Calculated properties

At the r2SCAN on HSE06 geometries level, the C–Sc complex (CO–ScZr) in monoclinic zirconium oxide (charge 0, spin 1/2, on the O site with 3 Zr at a mean 2.09 Å, about C1 symmetry, nucleus: Zr with 6 O at 2.11 to 2.29 Å and 1 C at 2.22 Å, 2.22 Å from the atom with the most spin) (remark: this charge is never the stable one) shows a ⁹¹Zr nuclear quadrupole coupling constant (NQCC) of -34.2 MHz and a spin-up minus spin-down electron count in the atom's Voronoi cell of 0.016 electrons.